At the r2SCAN level, Zr₂ZnGa₃ [R3̄m] shows a Zr local moment of 0.19 μ_B.